DFT results

| Formula | Space group | Functional | Result |
|---|---|---|---|
| ZnTi$_{2}$C | R-3m | r²SCAN | interband part of Im ε(ω) at a photon energy of 3 eV 15; interband part of Im ε(ω) at a photon energy of 5 eV 8.2 |
| Ni$_{15}$Fe$_{2}$La$_{2}$ | R-3m | r²SCAN | number of electrons in occupied 3d states per Ni atom 8.8; barycentre of the filled part of the Ni 3d band referenced to the Fermi energy -2.13 eV |
| AlAg$_{5}$ | Pmmn | r²SCAN | R(450 nm) 62 %; R(550 nm) 75 %; R(633 nm) 87 %; R(650 nm) 89 % |
| Co$_{12}$La$_{2}$Si$_{7}$ | P-6 | r²SCAN | net magnetization 0.00 μB per atom |